Simulation summary

When Ga substituting for Hf near the a-HfO2/a-In3GaZn2O8 interface (site in the amorphous HfO2 film, 1.9 Å off interface 1, CN = 8 (O)) is calculated with TASK (remark: one site in one model; includes a wider rearrangement of the stack; involves a charge at which the stack's own anions bond to each other; not converged with the cell's size; the same calculation in HSE06 missed its lab check), the transition level above valence band of amorphous In3GaZn2O8 (+1/-1) is 0.22 eV.